First-principles data

Task: estimate the r2SCAN result for CaRh₄As₃ (P4/mmm).
Answer: density of states within about 0.4 eV of the Fermi level 0.434 states/eV per atom

Q: What does HISS give for a substitutional Bi impurity at the W site (15-fold site) in W₅Si₃ (C2/c) (sublattice concentration 1/20)?
A: The density of states within about 0.4 eV of the Fermi level is 0.392 states/eV per atom.

Q: What does HSE06 give for BiAs₃ (R-3m)?
A: The density of states within about 0.4 eV of the Fermi level is 0.150 states/eV per atom.

Task: estimate the HSE06 result for a neutral vacant Ta site (site 2 of 2) in ZrTa₃C₄ (Pmmm) (32-atom simulation cell).
Answer: density of states within about 0.4 eV of the Fermi level 0.196 states/eV per atom

Task: estimate the vdW-DF3-opt1 result for a substitutional Cu impurity at the Ti site (15-fold site) in Ti₅Ge₃ (P6₃/mcm) (sublattice concentration 1/20).
Answer: density of states within about 0.4 eV of the Fermi level 0.746 states/eV per atom

Q: What does PBEsol give for a substitutional Ag impurity at the Au site (next to 4 Al, 1 Au and 5 Mn) in Mn₂Au₃Al (P4mm) (sublattice concentration 1/12)?
A: The density of states within about 0.4 eV of the Fermi level is 0.573 states/eV per atom, the spin polarisation near the Fermi level is -44.60 %, the net spin moment of the cell is 31.78 μB and the largest spin moment on one atom is 3.938 μB.

Task: estimate the HSE06 result for a neutral vacant C site (site 3 of 6) in Hf₃ZrC₃N (Cm) (48-atom simulation cell).
Answer: density of states within about 0.4 eV of the Fermi level 0.153 states/eV per atom

Q: What does r²SCAN+SOC give for a substitutional Li impurity at the Mg site in Ba₂MgAg₂ (P4/mbm) (sublattice concentration 1/6)?
A: The density of states within about 0.4 eV of the Fermi level is 0.675 states/eV per atom.